First-principles data

At the PBEsol level, Ta substituting for Ca in CaCu2O3 (space group Pmmn) (1 in 8) shows a substitution energy of -0.60 eV.
At the r2SCAN level, Hg substituting for Zn (6-fold site) in TaZn2 (space group P63/mmc) (1 in 24) shows a substitution energy of 1.16 eV.
At the r2SCAN level, an In dopant on a Cd site (InCd) in Rb2SrCdAs2 (space group P-4m2) (1 of 4 replaced) shows a substitution energy of 0.38 eV.
At the PBEsol level, an In dopant on a Cd site (InCd) in RaCd2Sb2 (space group P-3m1) (1 of 12 replaced) shows a substitution energy of 0.39 eV.
According to LDA, a Ge dopant on a Mo site (GeMo) in gamma-molybdenum monocarbide (space group P-6m2) (1 of 18 replaced) (remark: doubtful: it includes the strain energy of another functional's geometry) has a substitution energy of 5.23 eV.
According to r2SCAN, a Fe dopant on a Co site (FeCo) in CoNi3Cu4 (space group P-4m2) (1 of 4 replaced) has a substitution energy of -0.30 eV.
According to optB88-vdW, an Ag dopant on a Zn site (AgZn) in Mg5Zn (space group Pmmm) (1 of 12 replaced) (remark: doubtful: it includes the strain energy of another functional's geometry) has a substitution energy of -0.22 eV.
At the r2SCAN+D3(BJ)+SOC level, a B dopant on a C site (BC) (next to 2 Hf and 4 Ta) in tetratantalum hafnium pentacarbide (space group I4/m) (1 of 15 replaced) shows a substitution energy of 0.39 eV.
At the r2SCAN+SOC level, a W dopant on a Mo site (WMo) in A15 Mo3Ge (1 of 24 replaced) (remark: doubtful: it includes the strain energy of another functional's geometry) shows a substitution energy of 0.47 eV.
According to r2SCAN+SOC, a P dopant on an As site (PAs) in a sheet of tin monoarsenide (1 of 18 replaced) has a substitution energy of 0.19 eV.
At the LAK level, a Sc dopant on a Ta site (ScTa) in TaCr2 (space group Fd-3m) (1 of 8 replaced) (remark: doubtful: it includes the strain energy of another functional's geometry) shows a substitution energy of 0.65 eV.
At the HSE06 level, Ni substituting for Ta in Ba2BiTaO6 (space group R-3) (1 in 4) (remark: doubtful: it includes the strain energy of another functional's geometry) shows a substitution energy of 9.59 eV.